When an isolated sheet of ZrPtS2Se2 is calculated with optB88-vdW (remark: doubtful), the CBM depth below vacuum is 5.1 eV.
We ran PBE on an isolated sheet of SnPtS4 and found that its CBM depth below vacuum is 4.8 eV.
We ran BLYP on a sheet of ZnTeMoO6 and found that its CBM depth below vacuum is 4.6 eV.
When a sheet of InGaSSe is calculated with SCAN (remark: doubtful), the CBM depth below vacuum is 3.9 eV.